When BaPb2(CO3)2F2 (R-3m) is calculated with r²SCAN+rVV10, the principal component of the electric field gradient at the barium site is -7.15 ×10²¹ V/m², the (Vxx − Vyy)/Vzz at the Ba site is 0.00, the magnitude of CQ(Ba) is 40.8 MHz, the highest Ba NQR frequency is 20.4 MHz, the principal component of the electric field gradient at the lead site is -19.3 ×10²¹ V/m² and the (Vxx − Vyy)/Vzz at the Pb site is 0.00.
When TiNbGe (P4/nmm, #129) is calculated with r2SCAN, the ρλ product along the least favorable axis is 24.1 ×10⁻¹⁶ Ω m².
We ran r2SCAN on Y3BSe2 (Fddd, #70) and found that its nearest-neighbour Y–B distance is 2.64 Å and its nearest-neighbour Y–Se distance is 2.85 Å.
When BaCu2Sn2 (P4/nmm, #129) is calculated with r2SCAN, the imaginary dielectric function ε2 (interband only) at 3 eV is 12 and the imaginary dielectric function ε2 (interband only) at 5 eV is 5.8.
When La2AgCuO2S2 (P-4m2, #115) is calculated with r²SCAN shifted to the HSE06 gap, the n(0) is 2.46, the ε∞ is 6.05, the refractive index at a wavelength of 589 nm is 2.60, the Δn (long-wavelength limit) is 0.044, the birefringence at 589 nm is 0.064 and the photon energy at which the direct absorption coefficient reaches 1 μm⁻¹ is 2.66 eV.
We ran r²SCAN+rVV10 on Na3Pm2HoSe6 (C2/m) and found that its ΔHf is -2.0 eV/atom.
When Mg3CrH8 (P212121, #19) is calculated with r2SCAN, the average volume of magnesium atoms by Bader partitioning is 5.7 Å³, the average volume of chromium atoms by Bader partitioning is 10.9 Å³ and the average volume of hydrogen atoms by Bader partitioning is 8.6 Å³.
When Zr3Ni4Bi2Sb2 (I-42m, #121) is calculated with r²SCAN shifted to the HSE06 gap, the computed absorption edge offset above Eg is 0.50 eV, the photon energy at which the direct absorption coefficient reaches 10 μm⁻¹ is 1.64 eV, the linear absorption coefficient (direct transitions, 589 nm) is 44 per μm and the ideal solar cell efficiency for a 0.5 μm thick absorber with direct absorption only is 17.5 %.
We ran r²SCAN+rVV10 on TaNiS5 (Cmcm, #63) and found that its nearest-neighbour Ni–S distance is 2.25 Å and its nearest-neighbour Ta–S distance is 2.48 Å.
We ran r²SCAN+SOC on orpiment (diarsenic trisulfide) and found that its r2SCAN gap with SOC is 2.10 eV. In the lab, it shows a band gap of 2.5 eV (monoclinic).
When ScZrAg6 (Pmm2) is calculated with r2SCAN, the imaginary dielectric function ε2 (interband only) at 0.5 eV is 77, the imaginary dielectric function ε2 (interband only) at 0.75 eV is 41, the imaginary dielectric function ε2 (interband only) at 1 eV is 28, the imaginary dielectric function ε2 (interband only) at 1.25 eV is 20, the imaginary dielectric function ε2 (interband only) at 1.5 eV is 17 and the imaginary dielectric function ε2 (interband only) at 2 eV is 16.
We ran r2SCAN on Sc3Mg2Cu3 (Immm, #71) and found that its DOS at the Fermi level is 0.66 per eV per atom.